Computed values

DFT (PBEsol) predicts that rhombohedral MgZnSe₂ [R3m] has a formation energy from the elements of -0.9 eV/atom.
DFT (PBEsol) predicts that monoclinic CsPdBr₃ [C2/m] (biaxially strained by +3% in the (100) plane) has a minimum optical phonon frequency ω_min at the Γ point (imaginary modes negative) of 15.57 cm-1.